With r2SCAN + defect scattering theory, we obtain for an interstitial Zn atom (Zn_i) in CoSi2 [Fm-3m] (remark: not checked against measurements; may not be converged with the cell's size) a residual resistivity per atomic percent in the dilute limit of 5.30 μΩ cm per at.%.
With DFT-PBEsol, we obtain for a substitutional Cu impurity (Cu_Nb) in body-centered cubic Nb (remark: this method missed its lab check) a diagonal component of the isotropic elastic dipole tensor, P_11 = P_22 = P_33 (positive for lattice expansion) of -6.4 eV.
With DFT-HSE06, we obtain for diffusion of the As interstitial or interstitialcy along the Σ5 (310)[001] symmetric tilt grain boundary in diamond-cubic Si (charge 0) (remark: not checked against measurements) a migration activation energy E_a,m parallel to [001] of 0.88 eV, a migration activation energy E_a,m parallel to [1-30] of 0.75 eV, a lowest-direction migration energy relative to bulk of 0.57 eV and a migration barrier in the easiest direction minus the bulk's, plus the segregation energy of -0.95 eV.
Calculations on the formation of Al(N(CH3)2)2Cl* and RuCl(CO)3* from Al(N(CH3)2)2* and RuCl2(CO)3* on the Al termination of RuAl(100) with r2SCAN+rVV10//rev-vdW-DF2 (remark: the same calculation in rev-vdW-DF2 missed its lab check; close to its periodic image, so may depend on the cell's size; a lower path, on which other bonds change too, may exist; a lower minimum lies just before the saddle) yield an E_TS − E_IS, with the reactants adsorbed separately as the initial state of 0.13 eV.
Calculations on Hf_Mo+V_Se defect complex in free-standing 2H-MoSe2 single layer with rev-vdW-DF2 (remark: not checked against measurements) yield an association energy (positive means attraction) for neutral pair from neutral constituents of 0.19 eV.
Calculations on a Ga atom (neighbours O at 1.82, 1.83, 1.83 and 1.84 Å; nearest metal Zn at 2.73 Å) in amorphous InGaZnO4 with a low mass density of 4.75 g cm⁻³ (defect-free, quenched sample 3) with r2SCAN ΔSCF (remark: not checked against measurements; a learned potential made the glass) yield a Ga 2p binding energy relative to the average for gallium in the defect-free film of -0.33 eV.
With PBE0-D3(BJ)//ωB97X-D3(BJ), we obtain for the gas-phase dissociative electron attachment e⁻ + GaMe2(nBu) → GaMe(nBu) + CH3⁻ (remark: not checked against measurements) a thermochemical threshold at 0 K of 3.19 eV.
Calculations on the bimolecular gas-phase abstraction step SiH3 + SiH2Cl2 → SiH3Cl + SiH2Cl with ωB97M-V//ωB97X-D3(BJ) yield a Δ_rH(298 K) of 6.9 kJ/mol, a Gibbs free energy change for the reaction at 100 °C and 1 bar of 3.5 kJ/mol, a Gibbs free energy change for the reaction at 200 °C and 1 bar of 2.6 kJ/mol, a Gibbs free energy change for the reaction at 300 °C and 1 bar of 1.8 kJ/mol and a Gibbs free energy change for the reaction at 400 °C and 1 bar of 1.0 kJ/mol.
With DFT-r2SCAN, we obtain for an interstitial F atom (F_i) in ferroelectric orthorhombic ZrO2 (remark: the guest may have taken a host atom's site; this charge state isn't settled) a nearest-neighbor F-Zr distance (charge state +2) of 2.18 Å.
Calculations on 6.25 cat.% La + 6.25 cat.% Y co-doped tetragonal HfO2 (P42/nmc) with compensating O vacancies on 3.12% of O sites (stress-free, one quasi-random Hf28La2Y2O62 cell) with DFT-PBEsol (remark: the same calculation in r2SCAN+rVV10 missed its lab check; the tetragonal cell is distorted, and is tetragonal only on average) yield an energy relative to the polar orthorhombic Pca2_1 phase of -5.2 meV per formula unit.
With B3LYP-D4/C-PCM, we obtain for the intermediate in the aqueous cleavage of the Si-C bond of Si(CH2SiH3)2(OH)-CH2SiH3 (a cluster model of SiC or SiCO) by HF2⁻ (3 further explicit waters, etchant at 1 mol/L, associative path; at this point: adduct) a silicon–carbon separation along the bond to the leaving group of 1.888 Å, an interatomic distance between Si and F in the new bond of 1.907 Å and a ∠(new ligand–central atom–leaving group) of 88 degrees.
Calculations on Al-terminated θ-CuAl2(110) with one adsorbed Al atom per cell (cut with its top layer 1.35 Å above the next (Al) layer, termination variant 1, 163 Å² surface cell) with DFT-r2SCAN yield a mean Al–Al bond distance between adsorbed atoms and the substrate of 2.87 Å.
With r2SCAN-D4//rev-vdW-DF2, we obtain for the sublimation Al3(NMe2)3H6(s) → Al3(NMe2)3H6(g) (molecular crystal, space group P21/c, 4 formula units per primitive cell) (remark: the same calculation in rev-vdW-DF2 missed its lab check on differences between like compounds) a static sublimation energy without vibrational contributions of 92.7 kJ/mol, an enthalpy change on sublimation at 298 K of 89.0 kJ/mol and a D4 dispersion contribution to the static sublimation energy of 50.8 kJ/mol.
With DFT-PBEsol, we obtain for InP [F-43m] (under a constant hydrostatic pressure of 4 GPa, in tension along [100], other stresses relaxed, stress and strain counted from the hydrostatic state) a true tensile stress σ at ε = 15% of 11.1 GPa, a true tensile stress σ at ε = 17.5% of 13.2 GPa, a true tensile stress σ at ε = 20% of 15.2 GPa, a true tensile stress σ at ε = 22.5% of 17.0 GPa and a true tensile stress σ at ε = 25% of 18.3 GPa.
Calculations on a surface O atom (bonded to 2 Al, and to Mo of the adsorbate; level with the adsorbate-free surface's top heavy atom; one of 3 alike) beside the adsorbed product of the step O-H* + (O)2MoF4* → (O)3MoF3* + HF (earlier: MoF6 binds at O-H and loses F as HF, then the grafted group loses F as HF to another O-H) on surface-hydroxylated (0001) α-Al2O3 (areal density of bridging OH = 15.3 nm⁻²) (coverage 0.73 per nm²) with r2SCAN on r2SCAN+rVV10 geometries (remark: the product may have lower forms) yield a Q_Bader of O (ground state) of -1.24 e, a net Bader charge of the core-ionized oxygen atom, core-hole charge included of -0.80 e and an initial-state ΔBE(O 1s) range across like atoms (max − min) of 0.42 eV.
With r2SCAN+rVV10, we obtain for the reaction Cu* + 2 Hhfac(g) → Cu(hfac)2(g) + H2(g) at the added Cu atom (originally bonded to 3 Cu) on adatom on Cu(111) (1.37 nm² cell) (remark: not checked against measurements) an energy change of the overall reaction per etched atom of -0.17 eV.
Calculations on the W2N (fcc metal with ordered N in half of its octahedral holes)(001) / fcc Ir(111) junction (listed from the bottom up, matched at 5:15 surface cells, strained by up to 2.1%, each crystal's close-packed rows turned from the last one's by 4°) with DFT-PBEsol (remark: the same calculation in r2SCAN missed its lab check; an idealized interface; a lower structure may exist) yield a W_ad (Ir on W2N) of 4.53 J/m².
Calculations on an O vacancy near the interface of HfO2/SiO2 on Si0.75Ge0.25(001) strained to Si (0.3 Å into the Si0.75Ge0.25 from interface 1, the upper (001) face of Si0.75Ge0.25 against SiO2, total charge 0, reaction: among the atoms of Si-Si + HCl, a step that breaks Si-Si and O-H and forms Si-H and Si-H) with HSE06 + transition-state theory with a kT/h prefactor (remark: one path at one site in one model; a more direct path may be much lower; not checked against measurements) yield a log10 of the ZPE-corrected forward rate constant in s⁻¹ at 125 °C of -9.9 and a log10 of the ZPE-corrected forward rate constant in s⁻¹ at 400 °C of -0.4.
With scalar-relativistic MP2, we obtain for a neutral Be atom interacting with a second neutral Be atom in vacuum (lowest electronic state found, head-on collision, by centre-of-mass energy) (remark: not checked against measurements) a minimum internuclear distance at a collision energy of 1 eV of 1.738 Å, a minimum internuclear distance at a collision energy of 3 eV of 1.461 Å, a minimum internuclear distance at a collision energy of 10 eV of 1.065 Å, a minimum internuclear distance at a collision energy of 30 eV of 0.694 Å, a minimum internuclear distance at a collision energy of 100 eV of 0.4299 Å and a minimum internuclear distance at a collision energy of 300 eV of 0.2629 Å.
Calculations on the aqueous cleavage of the In-P bond of In(OH)2(H2O)-PH2 (a cluster model of InP) by HF (3 further explicit waters, etchant at 1 mol/L, a path on which the metal first binds the new group) with DLPNO-CCSD(T)/CBS//B3LYP-D4 plus ωB97M-V/SMD solvation (remark: this method missed its lab check; the metal has fewer neighbors than in many solids, so may react far more easily than its film; the metal may hold too few waters; ωB97M-V's barriers on metals are below measured ones) yield a maximum Gibbs energy rise from the reactants or any on- or off-path minimum to a later transition state at 25 °C of 85.3 kJ/mol and a log10 of the pseudo-first-order Eyring rate constant per bond in s⁻¹ at 25 °C and 1 mol/L etchant of -2.2.
With DFT-PBEsol, we obtain for AuAl [P21/m] (r2SCAN structure, axes b < a < c) a ρ_0λ from the directionally averaged conductivity in the constant-mean-free-path approximation of 13.2 ×10⁻¹⁶ Ω m².
Calculations on an added Al atom in a-Ru80P20 (relaxed from the largest voids, mean over sites) with PBEsol on r2SCAN geometries (remark: the same calculation in r2SCAN missed its lab check; a learned potential made the glass; other atoms move most in some hops; single hops understate the barrier to diffusion) yield an E_m of the easiest single hop of 1.30 eV.
Calculations on an N vacancy near the interface of pseudomorphic Al0.25Ga0.75N on GaN(0001) (4.2 Å into the GaN from interface 1, the Ga face, (0001), of GaN against Al0.25Ga0.75N, at a site bonded to 4 Ga) with HISS (remark: one site in one model; the same calculation in HSE06 missed its lab check) yield a defect effective U parameter centered on charge state +2 of -0.07 eV, a defect effective U parameter centered on charge state +1 of 2.75 eV and a defect effective U parameter centered on charge state 0 of 0.05 eV.
With DFT-PBEsol, we obtain for ZrO2:Ti (6.25 cat%) in the monoclinic P21/c phase (stress-free, one quasi-random Zr30Ti2O64 cell) (remark: not checked against measurements) a smallest pseudocubic lattice constant of 5.108 Å, a median of the three pseudocubic lattice parameters of 5.190 Å and a largest of the three pseudocubic cell lengths of 5.286 Å.
With binary-encounter-Bethe (BEB) theory on Hartree-Fock orbitals with an ωB97M-V threshold, we obtain for gaseous TaI4 (name: tantalum tetraiodide) (remark: not checked against measurements; its ionization threshold is unsure; Hartree-Fock's electronic state may differ from DFT's) a total EI cross section (8 eV) of 0.176 Å², a total EI cross section (10 eV) of 0.503 Å², a total EI cross section (12 eV) of 2.11 Å², a total EI cross section (15 eV) of 6.95 Å², a total EI cross section (20 eV) of 13.5 Å² and a total EI cross section (30 eV) of 20.4 Å².
Calculations on an O atom (neighbours Zn at 1.98 Å (which has 4 O), In at 2.10 Å (5 O), In at 2.13 Å (5 O), In at 2.40 Å (6 O)) in a-InZnO (In:Zn = 1:3) (defect-free, quenched sample 1, 1 eV broadening, energy scale calibrated to ZnO's measured peak) with LAK with a full core hole on r2SCAN geometries (remark: such values missed their lab check; a learned potential made the glass) yield an oxygen K-edge photoabsorption onset (defined by σ reaching 0.25 Mb) of 531.74 eV, an O K-edge XAS centroid (528–548 eV) of 538.20 eV and an oxygen K-shell absorption peak energy E_p (only peak) of 536.4 eV.
With r2SCAN-D4//rev-vdW-DF2, we obtain for the sublimation 1/2 Ga2(tBu)2(NEtMe)2Cl2(s) → GaC7ClH17N(g) (molecular crystal, space group P-421c, 4 formula units per primitive cell, hypothetical packing copied from the Al analogue) (remark: the same calculation in rev-vdW-DF2 missed its lab check on differences between like compounds) a static sublimation energy without vibrational contributions of 161.2 kJ/mol and a molar enthalpy of sublimation at T = 298 K, taken as the electronic sublimation energy minus 2RT of 156.2 kJ/mol.
Calculations on the gas-phase dissociative electron attachment e⁻ + nPrCHO → CH2CH2CHO⁻ + CH3 (parent molecule: butanal) with B2GP-PLYP-D3(BJ)//ωB97X-D3(BJ) (remark: not checked against measurements) yield a thermochemical threshold at 0 K of 3.05 eV.
With HSE06 on r2SCAN+rVV10 geometries, we obtain for the Al vacancy complexed with substitutional O on the N site at the 180° (21-30) domain wall in wurtzite AlN (an IDB* with a kink every 2½ cells, whose step moves those kinks, charge -2, defect at (0.333, 0.667, 0) and (0.333, 0.667, -0.5) of the non-polar parent's cell, one defect per 82 Å² of wall) (remark: not checked against measurements) a domain-wall motion barrier without the defect, for the same wall area of 1.011 eV.
Calculations on antipolar orthorhombic (Pbca) Hf0.5Zr0.5O2 with Ca on 3.12% of the cation sites and compensating vacancies on 1.56% of the O sites (clamped to the polar phase's (111) plane at -3% biaxial strain, in its own lowest orientation, one quasi-random Zr16Hf15CaO63 cell) with DFT-PBEsol (remark: not checked against measurements) yield a calculated band gap (counting any defect levels) of 3.87 eV.
Calculations on one Hf atom on substrate-free monolayer 1H-MoS2 with an isolated O_S point defect in the top S sublayer with r2SCAN+rVV10 (remark: this method missed its lab check; a lower state that displaces an atom of the sheet isn't counted) yield an E_b at the lowest-energy site, relative to the free atom (positive = bound) of 4.49 eV, a most favorable site energy measured from bulk hafnium of 2.19 eV and an energy of the most strongly bound site measured from the adatom state on the pristine sheet of -1.70 eV.
Calculations on the electron-induced ion-pair dissociation of gaseous GaCl2(OH2) into H2O⁺ and GaCl2⁻ with CCSD(T)//ωB97X-D3(BJ) (remark: not checked against measurements) yield a thermochemical threshold at 0 K of 10.02 eV.